Crystal & System & Method & Remark & Onset of the O K-edge absorption (where the cross-section reaches 0.25 Mb) [eV] & Centroid of the O K-edge absorption (over 528 to 548 eV) [eV] & Peak energy of the O K-edge absorption (1st of 3 peaks) [eV] & Peak energy of the O K-edge absorption (2nd of 3 peaks) [eV] & Peak energy of the O K-edge absorption (3rd of 3 peaks) [eV] \\
\hline
InGaZnO$_4$ in the amorphous state & O atom (neighbours Zn at 1.93 Å (which has 5 O), Zn at 1.96 Å (4 O), Zn at 2.13 Å (4 O), In at 2.36 Å (6 O)), defect-free, quenched sample 8, 1 eV broadening, energy scale calibrated to ZnO's measured peak & LAK with a full core hole on r²SCAN geometries & such values missed their lab check; a learned potential made the glass & 531.48 & 538.42 & 533.4 & 537.6 & 541.0 \\